* Al3P2As in Imm2: PBEsol E_f -0.5 eV per atom
* CdCl2-type NiO2: HSE06+D3 (remark: without LO-TO splitting) ω_max(Γ) 711 1/cm
* InGa3P3Sb in P3m1, +0.8% isotropic strain within the (11-20) plane: r2SCAN+D3(BJ)-ATM+SOC atomic volume 24 Å³ per atom
* Ti3Pt2Al in P4/mmm: TM atomic volume 15 Å³ per atom
* ZrAgZn in P-6m2: r2SCAN-L (remark: doubtful) electronic DOS in a window of about ±0.2 eV centered on the Fermi energy 0.645 states/eV per atom
* Ag2SCl6 in C2/m: PBEsol calculated Eg^dir 1.468 eV
* SrCa3Au4As4 in C2/m: r2SCAN E_f -1.0 eV per atom
* Ru2PtNi in Cmmm, +0.8% isotropic strain within the (100) plane: AM05 atomic volume 13 Å³ per atom
* GdCo2IrPt2 in Imma: HISS net magnetization 2.0 Bohr magnetons per atom
* Sr2PtAl in R3m, -1% axial strain in the [11-20] direction: rev-vdW-DF2 electronic DOS in a window of about ±0.2 eV centered on the Fermi energy 0.803 states/eV per atom, avg. Fermi velocity vF 4.159 10⁵ m/s
* CuPN2 in I-42d: r2SCAN lowest zone-centre optic mode frequency (negative when imaginary) 115.8 1/cm, relative permittivity εr (electronic contribution, averaged over directions) 6.073, n_avg (long-wavelength limit, mean over directions) 2.464, optical birefringence (extraordinary minus ordinary) -0.030
* YCoH6 in R-3m: PBEsol ΘD (elastic) 615.1 K